| Crystal | Case | Functional | Shortest bond from adsorbate P to surface Cu [Å] |
|---|---|---|---|
| P(OMe)3 adsorbed on bare Cu(111) | coverage 1.14 per nm², intact | rev-vdW-DF2 | 2.22 |